DFT results

Formula & Space group & System & Theory & Remark & Result \\
\hline
AgF & P63/mmc & -1.2% biaxial strain in the (0001) plane & LDA & doubtful: it relaxed to a cell whose proportions differ from the given one's by over 8% & density of states within about 0.2 eV of the Fermi level 0.267 states/eV per atom; mean Fermi velocity 1.492 10⁵ m/s; energy relative to the unstrained cell 1.535 meV/atom; mean in-plane stress, positive in tension -1.248 GPa \\
HfPd$_2$P$_2$ & P$\bar{3}$m1 & - & LDA & - & density of states within about 0.2 eV of the Fermi level 0.617 states/eV per atom \\
SnSe & Fmm2 & 1 GPa & vdW-DF3-opt2 & - & density of states within about 0.2 eV of the Fermi level 0.133 states/eV per atom \\
Ta$_3$Pd$_2$Zn & P4mm & at the lattice parameters of Zr$_3$Pd$_2$Zn & MGGAC & - & density of states within about 0.2 eV of the Fermi level 0.664 states/eV per atom \\
ZrCo$_2$P$_2$ & P$\bar{3}$m1 & - & HSE06 & - & density of states within about 0.2 eV of the Fermi level 0.462 states/eV per atom \\
Lu$_2$N & I4$_1$/amd & - & PBEsol & - & density of states within about 0.2 eV of the Fermi level 0.872 states/eV per atom; shear modulus (Hill average) 68.03 GPa; Young's modulus (Hill average) 167.8 GPa; elastic constant C11 208.5 GPa; elastic constant C12 57.88 GPa; elastic constant C13 68.12 GPa \\
FeRh$_3$Al$_2$ & P4/mmm & +3% [100] uniaxial strain, lateral dimensions fixed & LDA & - & density of states within about 0.2 eV of the Fermi level 0.593 states/eV per atom; spin polarisation near the Fermi level -62.15 %; largest spin moment on one atom 3.063 μB \\
InAlSe$_2$Te & Cm & biaxial ε$_∥$ = -0.8%, (001) plane & r2SCAN+rVV10 & - & density of states within about 0.2 eV of the Fermi level 0.056 states/eV per atom; energy relative to the unstrained cell 1.331 meV/atom; mean in-plane stress, positive in tension -1.027 GPa \\
Ga$_3$NAs$_2$ & P3m1 & biaxial ε$_∥$ = +2.4%, (10$\bar{1}$0) plane & LDA & - & density of states within about 0.2 eV of the Fermi level 0.103 states/eV per atom; energy relative to the unstrained cell 10.66 meV/atom; mean in-plane stress, positive in tension 3.749 GPa \\
ordered BaRhSi$_{1.5}$Ge$_{1.5}$ & C2 & -2.25% [001] uniaxial strain, lateral dimensions fixed & r2SCAN & - & density of states within about 0.2 eV of the Fermi level 0.398 states/eV per atom; energy relative to the unstrained cell 5.138 meV/atom; uniaxial stress, positive in tension -3.648 GPa \\
MgPt$_2$Al & I4/mmm & - & HSE06 & - & density of states within about 0.2 eV of the Fermi level 0.181 states/eV per atom; mean Fermi velocity 12.73 10⁵ m/s; shear modulus (Hill average) 75.74 GPa; Young's modulus (Hill average) 198.2 GPa; elastic constant C11 238.4 GPa; elastic constant C12 152.6 GPa \\
Ga$_3$Al$_2$N$_3$P$_2$ & R3m & - & r2SCAN & - & density of states within about 0.2 eV of the Fermi level 0.055 states/eV per atom \\
ordered PbGe$_{0.5}$Sn$_{0.5}$ & Pmm2 & - & LDA & - & density of states within about 0.2 eV of the Fermi level 0.184 states/eV per atom; shear modulus (Hill average) 21.00 GPa; Young's modulus (Hill average) 54.12 GPa; Poisson's ratio (Hill average) 0.288; longitudinal speed of sound in a polycrystal 3.006 km/s; transverse speed of sound in a polycrystal 1.639 km/s \\
NbMoN & P31m & - & vdW-DF-cx & - & density of states within about 0.2 eV of the Fermi level 0.638 states/eV per atom \\
rock-salt ZrN & Fm$\bar{3}$m & biaxial ε$_∥$ = -1.6%, (111) plane & r2SCAN & - & density of states within about 0.2 eV of the Fermi level 0.315 states/eV per atom; mean Fermi velocity 10.38 10⁵ m/s; mean in-plane stress, positive in tension -7.315 GPa \\
NiAs-type SnCu & P6$_3$/mmc & biaxial ε$_∥$ = +1.2%, (10$\bar{1}$0) plane & r2SCAN & - & density of states within about 0.2 eV of the Fermi level 0.322 states/eV per atom; mean Fermi velocity 11.80 10⁵ m/s; energy relative to the unstrained cell 2.119 meV/atom; mean in-plane stress, positive in tension 1.525 GPa \\
SrPdAuSi$_2$ & I$\bar{4}$m2 & +2.4% [110] uniaxial strain, lateral dimensions fixed & HSE06 & - & density of states within about 0.2 eV of the Fermi level 0.344 states/eV per atom; energy relative to the unstrained cell 4.861 meV/atom; uniaxial stress, positive in tension 3.272 GPa \\
Zr$_3$Li$_3$Cu$_2$ & P$\bar{6}$2m & - & r2SCAN & - & density of states within about 0.2 eV of the Fermi level 0.812 states/eV per atom \\
MgTi$_2$Ir$_3$ & P4/mmm & - & HSE06 & - & density of states within about 0.2 eV of the Fermi level 0.366 states/eV per atom \\
AlZr & P4/nmm & at the lattice parameters of MgZr & LAK & doubtful: it relaxed to a cell whose proportions differ from the given one's by over 8% & density of states within about 0.2 eV of the Fermi level 0.950 states/eV per atom; mean Fermi velocity 3.008 10⁵ m/s \\
IrIn2 & C2/m & +3% biaxial strain in the (001) plane & PBEsol & - & density of states within about 0.2 eV of the Fermi level 0.487 states/eV per atom; mean in-plane stress, positive in tension 3.049 GPa \\
LaIr$_2$Al$_2$ & I4/mmm & at the lattice parameters of LaIr$_2$Ga$_2$ & r2SCAN+SOC & - & density of states within about 0.2 eV of the Fermi level 0.503 states/eV per atom \\
TiV2Ru & Immm & - & r2SCAN & - & density of states within about 0.2 eV of the Fermi level 0.586 states/eV per atom; mean Fermi velocity 4.695 10⁵ m/s; Drude plasma energy (mean over directions) 5.277 eV; resistivity times mean free path, ρλ (mean over directions) 9.420 10⁻¹⁶ Ω m² \\
WRh$_2$ & Cmcm & - & WC & - & density of states within about 0.2 eV of the Fermi level 0.831 states/eV per atom \\